Calculated properties

r2SCAN gives an O atom (bonded to 2 In and 1 Ga; 3.14 Å from the defect) at an O vacancy (charge +2; the missing O was bonded to 1 In, 1 Ga and 1 Zn; nearest metals Ga at 1.9 Å, In at 2.1 Å, Zn at 2.3 Å, Zn at 3.2 Å and Zn at 3.3 Å) in amorphous mixed oxide of indium, gallium and zinc in the atomic proportions 1:1:4 (remark: not checked against measurements; a learned potential made the glass; includes a lasting rearrangement of the glass; without the cell's charged background, about 0.2 eV higher per unit of positive charge; with the core hole its sign may differ) an initial-state ΔBE(O 1s) vs. the O mean in the defect-free film of 0.25 eV and an initial-state oxygen 1s core-electron binding energy minus that of the same atom without the defect of 0.26 eV.
r2SCAN gives an O atom (neighbours Zn at 1.96 Å (which has 4 O), Zn at 2.14 Å (4 O), In at 2.14 Å (6 O), In at 2.21 Å (3 O); 2.95 Å from the defect) at an O vacancy (charge 0; the missing O was bonded to 2 In and 1 Zn; nearest metals In at 1.6 Å, In at 1.9 Å, Zn at 3.4 Å, Zn at 3.4 Å and Zn at 3.5 Å) in a-InGaZnO4 (low density, 5.53 g/cc) (remark: such values missed their lab check; a learned potential made the glass) a ¹⁷O NMR quadrupolar coupling parameter C_Q of 2.08 MHz and an asymmetry parameter η of the electric field gradient tensor of 0.50.
BEEF-vdW on rescaled rev-vdW-DF2 geometries predicts that Ta substituting for one Mo atom 0.7 Å beneath the stepped Mo(321) surface (remark: the same calculation in rev-vdW-DF2 missed its lab check on pure metals) has a reaction energy ΔE for host + Ta(s) → Ta-substituted host + Mo(s) of -0.43 eV and an E_seg (vs. equivalent site 4.0 Å deep, negative when this site is preferred) of 0.07 eV.
PBE0-D3(BJ)//ωB97X-D3(BJ) gives the gas-phase ion-pair formation e⁻ + TeMeCl → TeMe⁺ + Cl⁻ + e⁻ (remark: not checked against measurements) a minimum energy thermochemically required for the reaction at 0 K of 7.45 eV.
PBE0-D3(BJ) predicts that the gas-phase reaction In(NCO)3 → In(NCO)2 + NCO has an In-N bond length to the leaving ligand in the reactant of 2.000 Å, a total Wiberg-Mayer bond order to the leaving ligand of 0.76, a relaxed force constant of the dissociating bond of 270 N/m, a q_Bader(LG), reactant (LG = leaving group) of -0.61 e and a D_e (frozen fragment geometries) of 359 kJ mol⁻¹.
PBE0-D3(BJ)//ωB97X-D3(BJ) predicts that the gas-phase dissociation SiF(OMe) → Si(OMe) + F (remark: not checked against measurements) has a BDE at 0 K of 6.30 eV.
r2SCAN+rVV10 predicts that initially bare C-type (bixbyite) In2O3(111) after HBr adsorption to a surface coverage of 3.4 per square nanometer (1.78 nm² cell) has an E_vac(modified) − E_vac(unmodified), each relative to the potential deep in the slab of 0.87 eV.
rev-vdW-DF2 predicts that BCl3 adsorbed on the clean W(110) surface (coverage 0.88 per nm², reacted: split into BCl (on W) and 2 × Cl (on W), 2 B-Cl bonds opened) (remark: the same calculation in r2SCAN+rVV10 missed its lab check; other products may be lower) has a reactive adsorption energy E_ads vs. gas-phase adsorbate (more negative = stronger binding) of -4.26 eV.
r2SCAN ΔSCF gives the O atom (of those within 4 Å) whose 1s level changes most at an O vacancy holding one H (charge -1; with two electrons trapped on metals) in amorphous Ga-Zn oxide (Ga:Zn = 1:5) (remark: not checked against measurements; a learned potential made the glass; some sites may ionize in a larger cell; most sites are probably less stable than at charge +1) an O 1s binding energy shift scatter (1σ, 6 sites) of 0.39 eV.
HSE06 ΔSCF on r2SCAN+rVV10 geometries gives a Cl atom (bonded to Ga; accepting an H bond from O; one of 3 alike) of intact adsorbed GaCl3 on (101) face of alpha-cristobalite SiO2 carrying 4.9 hydroxyls per square nanometre as single silanols (coverage 0.61 per nm²) (remark: its lab check passed, but had no case like this) a Cl 2p3/2 core-level binding energy (CLBE, from the surface's pre-adsorption vacuum level, aligned to one measured peak) of 205.05 eV.
ωB97M-V/SMD//B3LYP-D4 predicts that the first transition state (TS1) along the pathway by which HF breaks the Sc–N bond of Sc(OH)2(H2O)-NHSc(OH)2(H2O) (a cluster representing ScN) in water (3 further explicit waters, etchant at 1 mol/L, a path on which the metal first binds the new group; at this point: Sc-F forms) has a Wiberg bond index of the Sc–N bond to the leaving group of 0.46, an IAO partial charge of the central Sc of 1.40 e, an IAO-derived partial atomic charge on the N being displaced of -1.01 e and a bond order (Wiberg) of the nascent Sc–F bond of 0.07.
r2SCAN+rVV10 predicts that a Fe atom (bonded to 5 C) of gaseous pentacarbonyliron (Fe(CO)5) (isolated molecule) has a d(Fe–C) of 1.79 Å.